Computed values

Q: What does DFT-PBEsol give for Ge diffusion along the Σ5(310)[001] STGB in fcc Au (remark: the same calculation in r2SCAN missed its lab check)?
A: The energy of the substitutional Ge above the most stable state of Ge there is 0.00 eV and the energy of the pair of substitutional Ge and a vacancy on Au sites above the most stable state of Ge there is 0.36 eV.

Q: What does RPBE give for Ge diffusion along the Σ7 (321)[-111] symmetric tilt grain boundary in fcc Al (remark: the same calculation in r2SCAN missed its lab check)?
A: The energy of the substitutional Ge above the most stable state of Ge there is 0.00 eV, the energy of the pair of substitutional Ge and a vacancy on Al sites above the most stable state of Ge there is 0.28 eV and the energy of the Ge interstitial or interstitialcy above the most stable state of Ge there is 0.23 eV.